DFT results

rev-vdW-DF2 run on CuNiPdSn [I4̄m2] finished: average volume per atom = 14.4 Å3/atom
HSE06+BSE run on IK₂O₆Y [Fm3̄m] finished: Eb (lowest direct exciton) = 1.259 eV, RI at 589 nm (incl. excitons) = 1.917
HSE06 run on BeOTe₂Zn₂ [P6₃mc] finished: average volume per atom = 21.2 Å3/atom
PBEsol run on BiF₆HgLi [P3] finished: reciprocal of the direction-averaged inverse hole effective mass = 1.830 mₑ, arithmetic mean of the Voigt and Reuss shear moduli = 27.16 GPa, E_VRH = 72.30 GPa, elastic stiffness coefficient c11 = 95.09 GPa, elastic stiffness coefficient c12 = 51.33 GPa
SOGGA run on Ag₂CdSe₃SiTe [Cm] (remark: doubtful: the gap is so narrow that the bands may be inverted) finished: reciprocal of the direction-averaged inverse hole effective mass = 0.148 mₑ
PBEsol run on ScZn₅ [F4̄3m], with the lattice vectors of ScCu₅ finished: density of states within about 0.2 eV of the Fermi energy = 0.367 states/eV per atom
PBEsol run on GaTa₈ [I4/mmm] finished: density of states within about 0.2 eV of the Fermi energy = 0.970 states/eV per atom, elastic stiffness coefficient c11 = 211.1 GPa, elastic stiffness coefficient c12 = 216.2 GPa, elastic stiffness coefficient c13 = 169.1 GPa, elastic stiffness coefficient c33 = 254.4 GPa, elastic stiffness coefficient c44 = 80.25 GPa
PBEsol run on N₂NiPb₂ [Fmmm] (remark: doubtful: it relaxed to a cell whose proportions differ from the given one's by over 8%) finished: average volume per atom = 16.8 Å3/atom